| Formula | System | Method | Effective coordination number of Cl | Mean bond length of Cl [Å] |
|---|---|---|---|---|
| nonpolar Pbcn phase of ZrO2 with 6.25% cation-site La and 3.12% anion-site Cl substitution | zero stress, one Zr30La2O62Cl2 special quasirandom structure (SQS) | r²SCAN+rVV10 | 3.7 | 2.641 |